Simulation summary

TaC (Fm-3m), In on Ta's site, rich limits set by the pure elements or spontaneous vacancies, ignoring other compounds by optB86b-vdW on r2SCAN geometries (remark: not checked against measurements) => solution energy of In under Ta-rich conditions, relative to bulk In 4.44 eV, solution energy of In under C-rich conditions, relative to bulk In 3.84 eV